Calculations on the (111) facet of cuprite-type Ag2O (5.4 Å thick film) with DFT (LDA) yield a mean nearest-neighbour distance of 2.019 Å, a slab thickness d between the centres of the outermost atoms of 4.089 Å and a minimum nearest-neighbour distance of 1.993 Å. With DFT (PBE), we obtain for the (001) facet of HfPdSi (hafnium palladium silicide) in Pnma (7.6 Å thick film) a mean nearest-neighbour distance of 2.576 Å, a slab thickness d between the centres of the outermost atoms of 6.142 Å and a minimum nearest-neighbour distance of 2.484 Å. With DFT (PBE), we obtain for the (11-20) facet of NaYO2 (sodium yttrium oxide) in R-3m (3.4 Å thick film) a mean nearest-neighbour distance of 2.118 Å, a slab thickness d between the centres of the outermost atoms of 1.349 Å and a minimum nearest-neighbour distance of 2.077 Å. Calculations on the (11-20) facet of In2AlAsSb2 in P3m1 (9.0 Å thick film) with DFT (PBE) yield a mean nearest-neighbour distance of 2.676 Å, a slab thickness d between the centres of the outermost atoms of 7.728 Å and a minimum nearest-neighbour distance of 2.652 Å. With DFT (PBE), we obtain for a slab model of the (110) surface of V (~11 Å thick, outermost V replaced by Mn) a mean nearest-neighbour distance of 2.382 Å, a distance between the outermost atomic planes of 7.906 Å and a substituent–host NN distance in the slab of 2.328 Å. With DFT (PBE), we obtain for the (11-20) facet of CdScInO4 (cadmium scandium indium oxide) in R3m (5.2 Å thick film) a mean nearest-neighbour distance of 2.057 Å, a slab thickness d between the centres of the outermost atoms of 3.857 Å and a minimum nearest-neighbour distance of 1.894 Å. With PBE+D3(BJ), we obtain for a 2D form of Mo2SSe3 in Cm (thickness of 2 layers) a mean nearest-neighbour distance of 2.464 Å, a distance between the outermost atomic planes of 9.714 Å and an average interlayer spacing of 6.310 Å. Calculations on the (111) facet of K2S (potassium sulfide) in Fm-3m (12.5 Å thick film) with DFT (LDA) yield a mean nearest-neighbour distance of 3.106 Å, a slab thickness d between the centres of the outermost atoms of 10.38 Å and a minimum nearest-neighbour distance of 3.100 Å. Calculations on a slab model of the (100) surface of GeTe (~12 Å thick, outermost Ge replaced by Pb) with rev-vdW-DF2 yield a mean nearest-neighbour distance of 2.966 Å, a distance between the outermost atomic planes of 9.473 Å and a substituent–host NN distance in the slab of 3.032 Å. Calculations on the (100) facet of monoclinic CoGe in C2/m (17.1 Å thick film) with DFT (PBEsol) yield a mean nearest-neighbour distance of 2.355 Å, a slab thickness d between the centres of the outermost atoms of 15.76 Å and a minimum nearest-neighbour distance of 2.282 Å. With DFT (PBEsol), we obtain for the (010) surface of Sn2Ge4Se3Te3 in Cm (18.8 Å film) a mean nearest-neighbour distance of 2.705 Å, a slab thickness d between the centres of the outermost atoms of 16.72 Å and a minimum nearest-neighbour distance of 2.504 Å. Calculations on the (001) facet of α-MoSi2 in I4/mmm (3.9 Å thick film) with DFT (PBEsol) yield a mean nearest-neighbour distance of 2.483 Å, a slab thickness d between the centres of the outermost atoms of 2.441 Å and a minimum nearest-neighbour distance of 2.441 Å. With DFT (PBEsol), we obtain for the (11-20) surface of CdMgTe2 in P3m1 (11.4 Å film) a mean nearest-neighbour distance of 2.758 Å, a slab thickness d between the centres of the outermost atoms of 9.565 Å and a minimum nearest-neighbour distance of 2.714 Å. With DFT (PBE), we obtain for a slab model of the (110) surface of LaC2 (lanthanum carbide) (~14 Å thick, outermost La replaced by Ce) a mean nearest-neighbour distance of 1.746 Å, a distance between the outermost atomic planes of 11.13 Å and a substituent–host NN distance in the slab of 2.645 Å. Calculations on the (11-20) surface of YLuO3 in P-3m1 (7.2 Å film) with DFT (PBE) yield a mean nearest-neighbour distance of 2.140 Å, a slab thickness d between the centres of the outermost atoms of 5.819 Å and a minimum nearest-neighbour distance of 2.045 Å. With DFT (PBEsol), we obtain for the (11-20) facet of Pt-Ni-Cu-Al compound PtNiCuAl2 in P3m1 (4.1 Å thick film) a mean nearest-neighbour distance of 2.406 Å, a slab thickness d between the centres of the outermost atoms of 2.353 Å and a minimum nearest-neighbour distance of 2.366 Å. Calculations on the (100) surface of LaRu2As2 in I4/mmm (8.4 Å film) with DFT (PBEsol) yield a mean nearest-neighbour distance of 2.522 Å, a slab thickness d between the centres of the outermost atoms of 6.671 Å and a minimum nearest-neighbour distance of 2.347 Å. With DFT (PBEsol), we obtain for the (11-20) facet of L11 CoPt in R-3m (9.3 Å thick film) a mean nearest-neighbour distance of 2.516 Å, a slab thickness d between the centres of the outermost atoms of 7.892 Å and a minimum nearest-neighbour distance of 2.397 Å. Calculations on the (001) surface of rock-salt MgS in Fm-3m (7.8 Å film) with DFT (PBEsol) yield a mean nearest-neighbour distance of 2.542 Å, a slab thickness d between the centres of the outermost atoms of 5.309 Å and a minimum nearest-neighbour distance of 2.491 Å. Calculations on the (010) facet of Sc2TiSiO7 in Cm (12.9 Å thick film) with DFT (LDA) yield a mean nearest-neighbour distance of 1.761 Å, a slab thickness d between the centres of the outermost atoms of 11.88 Å and a minimum nearest-neighbour distance of 1.611 Å. With DFT (PBEsol), we obtain for the (11-20) surface of Pb2CGe in R3m (6.1 Å film) a mean nearest-neighbour distance of 2.184 Å, a slab thickness d between the centres of the outermost atoms of 5.424 Å and a minimum nearest-neighbour distance of 1.305 Å. With DFT (PBE), we obtain for the (100) facet of SnSi (tin silicide) in I-4m2 (10.7 Å thick film) a mean nearest-neighbour distance of 2.745 Å, a slab thickness d between the centres of the outermost atoms of 8.202 Å and a minimum nearest-neighbour distance of 2.715 Å. Calculations on the (11-20) facet of InY2AlN4 (indium yttrium aluminum nitride) in P3m1 (3.6 Å thick film) with DFT (PBEsol) yield a mean nearest-neighbour distance of 1.990 Å, a slab thickness d between the centres of the outermost atoms of 2.106 Å and a minimum nearest-neighbour distance of 1.812 Å. Calculations on the (110) surface of TaVRu2 in P4/mmm (6.2 Å film) with DFT (PBEsol) yield a mean nearest-neighbour distance of 2.569 Å, a slab thickness d between the centres of the outermost atoms of 4.193 Å and a minimum nearest-neighbour distance of 2.501 Å.